| crystal | theory | remark | thermochemical threshold at 0 K [eV] |
|---|---|---|---|
| electron-impact fragmentation of CCl2I gas into the cation CClI⁺ and the atomic anion Cl⁻ | B2GP-PLYP-D3(BJ)//ωB97X-D3(BJ) | not checked against measurements | 7.95 |
| gas-phase electron–AsClBr2 collision process yielding the AsBr2⁺ fragment ion, a neutral Cl atom and 2 free electrons | B2GP-PLYP-D3(BJ)//ωB97X-D3(BJ) | not checked against measurements | 11.40 |
| gas-phase dissociative electron attachment e⁻ + TaCl3(OEt) → TaCl3⁻ + OEt | ωB97M-V//ωB97X-D3(BJ) | not checked against measurements; a ground state's spin is unsure; a structure keeps a stray imaginary mode | 3.15 |
| dissociative electron attachment to gas-phase TaHF yielding H⁻ and TaF | B2GP-PLYP-D3(BJ)//ωB97X-D3(BJ) | not checked against measurements; a ground state's spin is unsure; spin-contaminated | 2.23 |
| the gas-phase ion-pair formation e⁻ + SbCl3(PH3) → SbCl2(PH3)⁺ + Cl⁻ + e⁻ | ωB97M-V//ωB97X-D3(BJ) | not checked against measurements | 6.62 |
| the gas-phase ion-pair formation e⁻ + PCl2(NEtMe) → PCl2⁻ + NEtMe⁺ (rearranged) + e⁻ | ωB97M-V//ωB97X-D3(BJ) | not checked against measurements | 6.68 |
| gas-phase dissociative electron attachment e⁻ + SiMe(OH) → SiMe⁻ + OH | PBE0-D3(BJ)//ωB97X-D3(BJ) | not checked against measurements | 4.15 |
| electron-attachment-induced N2 loss from gas-phase Ni(CO)(N2) giving Ni(CO)⁻ | PBE0-D3(BJ)//ωB97X-D3(BJ) | not checked against measurements | 0.60 |